DFT results

rhombohedral InGaNSb (R3m), +2% biaxial strain parallel to (0001), zero out-of-plane strain | DFT-PBE (remark: doubtful) | ⟨v_F⟩: 4.392 10⁵ m/s | strain energy per atom: 7.283 meV/atom
B2 CuPd (Pm-3m) | DFT-PBE | ⟨v_F⟩: 3.796 10⁵ m/s
LiGa3 (Pm-3m), on the lattice of LuGa3 | DFT-r2SCAN (remark: doubtful) | ⟨v_F⟩: 12.18 10⁵ m/s
fcc La | DFT-PBE | ⟨v_F⟩: 4.091 10⁵ m/s | Hill-averaged shear modulus G_H: 14.53 GPa | E_VRH: 36.52 GPa | energy with respect to the hexagonal close-packed structure: -18.91 meV/atom | Poisson's ratio (Voigt–Reuss–Hill average): 0.256 | polycrystalline longitudinal sound velocity: 2.660 km s⁻¹ [expt.: Poisson's ratio 0.28 (fcc, polycrystal, derived from measured elastic moduli); La (P63/mmc): Young's modulus 37.9 GPa; La (hexagonal, P63/mmc): longitudinal speed of sound 2770 m/s (293 K); La (α, P63/mmc): shear modulus 14.3 GPa (298 K)]
trigonal SnBiF (P3m1) | r2SCAN+rVV10 (remark: doubtful) | ⟨v_F⟩: 7.521 10⁵ m/s
hexagonal ZrHfN2 (P-6m2) | r2SCAN+rVV10 (remark: doubtful) | ⟨v_F⟩: 4.854 10⁵ m/s
cubic Ag (Fm-3m) | DFT-PBEsol | ⟨v_F⟩: 14.12 10⁵ m/s | Hill-averaged shear modulus G_H: 35.92 GPa | E_VRH: 97.96 GPa | elastic modulus C11: 145.1 GPa | elastic modulus C12: 106.8 GPa | elastic modulus C44: 54.68 GPa [expt.: shear modulus 30.3 GPa (fcc), Young's modulus 75 GPa (annealed), C11 124 GPa (fcc, 298 K), C12 89.7 GPa (fcc, single crystal, 298 K), C44 43.7 GPa (single crystal, 293 K, isothermal)]
nickeline (NiAs) (P63/mmc), +0.75% uniaxial strain along [11-20] | DFT (LDA) (remark: doubtful) | ⟨v_F⟩: 5.322 10⁵ m/s
ZrVN2 (P-6m2), on the lattice of ZrTiN2 | DFT-PBE (remark: doubtful) | ⟨v_F⟩: 2.769 10⁵ m/s
tetragonal AgAsO2 (P4mm), constrained to the AgSbO2 lattice | DFT (LDA) | ⟨v_F⟩: 2.405 10⁵ m/s
CsCl-type LiAg | RPBE (remark: doubtful) | ⟨v_F⟩: 9.041 10⁵ m/s
cubic TiNbRu2 (Fm-3m) | DFT (LDA) | ⟨v_F⟩: 3.489 10⁵ m/s
cubic Pt3In (Pm-3m), constrained to the Pt3Ag lattice | BLYP | ⟨v_F⟩: 3.728 10⁵ m/s | Hill-averaged shear modulus G_H: 55.98 GPa | E_VRH: 153.7 GPa | elastic modulus C11: 250.3 GPa | elastic modulus C12: 177.0 GPa | elastic modulus C44: 74.33 GPa
tetragonal Hf2PtCu (P4/mmm) | DFT-PBE | ⟨v_F⟩: 3.521 10⁵ m/s
CsCl-type LiAu (Pm-3m) | PBE+D3(BJ) (remark: doubtful) | ⟨v_F⟩: 8.599 10⁵ m/s
rhombohedral PdCoOS (R3m), (11-20) in-plane biaxial strain of -1% | LAK | ⟨v_F⟩: 5.425 10⁵ m/s | strain energy per atom: 2.923 meV/atom | mean in-plane stress (negative in compression): -3.367 GPa
cubic LaPb3 (Pm-3m), constrained to the LaIn3 lattice | DFT (LDA) (remark: doubtful) | ⟨v_F⟩: 5.860 10⁵ m/s
alpha′-Ag3In | LAK | ⟨v_F⟩: 12.23 10⁵ m/s
rhombohedral MgGePBi (R3m), -1.6% uniaxial strain parallel to [1-100] | PBE+D3(BJ) | ⟨v_F⟩: 7.743 10⁵ m/s
orthorhombic ZrAl2Pb (Pmm2) | r2SCAN+rVV10 (remark: doubtful) | ⟨v_F⟩: 5.043 10⁵ m/s
L10 NiCu | DFT-PBEsol | ⟨v_F⟩: 2.847 10⁵ m/s
orthorhombic VNiCu (Imm2), -1.5% uniaxial strain parallel to [001] | DFT-PBEsol | ⟨v_F⟩: 3.611 10⁵ m/s | strain energy per atom: 2.322 meV/atom | uniaxial stress (+ tensile, − compressive): -4.381 GPa
rhombohedral GaAlNSb (R3m) | r2SCAN+D3(BJ) (remark: doubtful) | ⟨v_F⟩: 5.192 10⁵ m/s
B2 AuMg | BLYP (remark: doubtful) | ⟨v_F⟩: 13.69 10⁵ m/s